Calculated properties

Formula, Symmetry, Method, Remark, Highest Γ-point phonon frequency [1/cm]
Ti₂Nb₂WRu₃, "P4mm, tetragonal", HSE06 hybrid DFT, without LO-TO splitting, 367
Ge₂CdO₂I₂, "C2/m, monoclinic", rVV10, without LO-TO splitting, 491
Cd₅S₃Te₂, "Imm2, orthorhombic", PET-OMat-S (machine-learned potential), without LO-TO splitting, 273
Fe₅PtPdNi₃, "P4mm, tetragonal", PET-OMat-S (machine-learned potential), without LO-TO splitting, 269